{"compound": "amorphous SiO2 with 4.1 OH per nm²", "system": "band of the bend of OH bonded to Si (the lower in wavenumber of 2 such; 4 modes per cell) at the reacting site before the step O-H* + SiMe3Cl → O-SiMe3* + HCl, 1.5 nm² cell", "method": "r2SCAN+rVV10", "remark": "such values missed their lab check in r2SCAN+rVV10; one small patch, and a learned potential made the glass", "harmonic wavenumber of the band's lowest mode [cm-1]": 848, "harmonic wavenumber of the band's highest mode [cm-1]": 919}
{"compound": "monoclinic hafnium oxide", "space_group": "P2_1/c", "system": "C-for-O substitution paired with a S-for-O substitution, in its lowest form at each charge", "method": "DD-r2SCAN", "remark": "not checked against measurements", "relaxation volume (charge +1, Fermi level at the valence band top) [Å³]": 5.0, "relaxation volume (charge +1, Fermi level at the conduction band bottom) [Å³]": 6.3}